Calculated properties

Crystal; System; Theory; Remark; Mean reaction energy between zero coverage and this coverage [eV]
ZrN(100), starting from the clean surface, with 2.4 N per nm² each exchanged for 2 O; reaction N(surface) + O2(g) → 2 O(surface) + 1/2 N2(g), 0.84 nm² cell; rev-vdW-DF2//r²SCAN+rVV10; "not checked against measurements; a rebuilt layer, which a real surface needn't reach"; -5.85